Cu2Si2AsP3 (C2), at 600 K by r2SCAN → 50% quantile of the κL-weighted phonon frequency distribution 50 1/cm, 90% quantile of the κL-weighted phonon frequency distribution 115 1/cm
rhombohedral Nb3TiO6 (R-3, #148), at 300 K by r2SCAN+U → 50% quantile of the κL-weighted phonon frequency distribution 64 1/cm, 90% quantile of the κL-weighted phonon frequency distribution 125 1/cm
tetragonal VFeSe2 (P-4m2, #115), at 600 K by r2SCAN+rVV10 → 50% quantile of the κL-weighted phonon frequency distribution 48 1/cm, 90% quantile of the κL-weighted phonon frequency distribution 119 1/cm
monoclinic MnBaSe2 (P2_1/c, #14), at 300 K by r2SCAN+rVV10 → 50% quantile of the κL-weighted phonon frequency distribution 34 1/cm, 90% quantile of the κL-weighted phonon frequency distribution 96 1/cm
trigonal PtCs2C2 (P-3m1, #164), at 300 K by r2SCAN → 50% quantile of the κL-weighted phonon frequency distribution 88 1/cm, 90% quantile of the κL-weighted phonon frequency distribution 406 1/cm
orthorhombic RuCoBi2O8 (Cmmm, #65), at 300 K by r2SCAN+U → 50% quantile of the κL-weighted phonon frequency distribution 68 1/cm, 90% quantile of the κL-weighted phonon frequency distribution 166 1/cm
tetragonal InPS4 (I-4, #82), at 300 K by r2SCAN → 50% quantile of the κL-weighted phonon frequency distribution 41 1/cm, 90% quantile of the κL-weighted phonon frequency distribution 64 1/cm
monoclinic PaPtMnO6 (C2/c, #15), at 300 K by r2SCAN → 50% quantile of the κL-weighted phonon frequency distribution 59 1/cm, 90% quantile of the κL-weighted phonon frequency distribution 256 1/cm